Calculated properties

When BeHgTe2 (103) (I-42d, tetragonal) is calculated with r²SCAN+rVV10, the surface energy σ is 0.51 J/m^2.
When NbVMn6 (Pm) is calculated with DFT-r2SCAN (remark: the magnetic order is undecided), the magnetic moment is 0.37 μ_B/atom.
When Pd5CoTe4 (C2, monoclinic) (double counting: fixed, bands: pbesol, kelvin: 600) is calculated with PBEsol+DMFT at 600 K with a fixed double counting, paramagnetic, the calculated paramagnetic-phase band gap from dynamical mean-field theory is 0.0 eV, the m*/m_DFT from DMFT is 1.40, the Sommerfeld coefficient γ per formula unit from DMFT is 18.6 mJ/(mol K²), the max. long-lived local moment mz (DMFT, PM phase) is 0.60 Bohr magnetons and the largest instantaneous local magnetic moment along one axis from DMFT is 1.53 Bohr magnetons.
When Zr3N4 (R-3m, rhombohedral) is calculated with DFT-r2SCAN, the E_f is -1.75 eV/atom.
When Be2PN3 (Cmc2_1, orthorhombic) is calculated with DFT-HSE06, the calculated direct band gap is 6.48 eV.
We ran r²SCAN+rVV10 on MnMo2B2 (310) (P4/mbm, tetragonal) and found that its work function φ is 4.39 eV.
We ran DFT-r2SCAN on La6O10 (C2/m, monoclinic) and found that its density is 6.42 g/cm3, its formation energy with respect to competing phases is 4 meV/atom and its atomisation energy per atom is 6.73 eV/atom.
When CoCuNa2F6 (P2_1/c, monoclinic) is calculated with DFT-HSE06, the calculated direct band gap is 3.79 eV, the density is 3.94 g/cm3 and the formation energy with respect to competing phases is 2 meV/atom.
When CuIrSi2 (C2/c, monoclinic) is calculated with DFT-PBEsol, the magnetic moment is 0.00 μ_B/atom.
We ran r²SCAN+rVV10 on Pa2BiS6 (110) (P-1, triclinic) and found that its surface energy σ is 0.58 J/m^2.
We ran r²SCAN+U on V2Co2O7 (C2/c, monoclinic) and found that its shear modulus of elasticity is 31 GPa and its Young's modulus is 81 GPa.
We ran DFT-r2SCAN on Zn3CoFe2Sr3As6 (Pmmn, orthorhombic) and found that its density is 5.78 g/cm3, its formation energy with respect to competing phases is 58 meV/atom and its atomisation energy per atom is 3.42 eV/atom.
When defect chalcopyrite ZnGa2Se4 (I-4) is calculated with DFT-HSE06, the calculated direct band gap is 2.57 eV. In the lab, ZnGa2Se4 (I-4) shows a band gap of 2.2 eV (defect chalcopyrite, 298 K, approximate).
We ran DFT-r2SCAN on Fe5VTi6N2 (11-20) (R-3m, rhombohedral) and found that its surface energy σ is 2.55 J/m^2.
When W2HfO6 (P-31m, trigonal) is calculated with DFT-r2SCAN, the magnetic moment is 0.00 μ_B/atom.
When VSbP (Pmn2_1, orthorhombic) is calculated with r²SCAN+rVV10, the E_f is -0.26 eV/atom.
When RuAu2Te3 (Pm, monoclinic) is calculated with r²SCAN+rVV10, the density is 10.74 g/cm3, the formation energy with respect to competing phases is 58 meV/atom, the atomisation energy per atom is 3.81 eV/atom and the density of states at the Fermi energy is 0.24 per eV per atom.
We ran DFT-r2SCAN on Ba2GaO3 (P21) and found that its E_f is -2.51 eV/atom.
When ScZnO2 (R3m, rhombohedral) is calculated with DFT-r2SCAN, the E_f is -2.74 eV/atom.
We ran DFT-r2SCAN on PdFe3 (Fm-3m, cubic) and found that its shear modulus of elasticity is 67 GPa and its Young's modulus is 180 GPa.
We ran r²SCAN+U+rVV10 on Mo5Ni3Cl24 (P-31m, trigonal) and found that its calculated energy band gap is 0.88 eV.
We ran DFT-r2SCAN on Cu3O4 (Fm-3m) and found that its shear modulus of elasticity is 37 GPa and its Young's modulus is 102 GPa.
When MoZrSi (Pnma, orthorhombic) is calculated with DFT-r2SCAN, the magnetic moment is 0.00 μ_B/atom.
We ran r²SCAN+rVV10 on Zn3AlAs3 (P42/nmc) and found that its calculated direct band gap is 0.56 eV.